With optB88-vdW//rev-vdW-DF2, we obtain for the reaction W((CH3)3CN)2(N(CH3)2)2* + O* → W(CH3C(CH2)(CH3)N)((CH3)3CN)(N(CH3)2)2* + OH* on W(110) (remark: this method puts whole depositions too far uphill) a reaction energy (each species adsorbed separately) of 0.71 eV.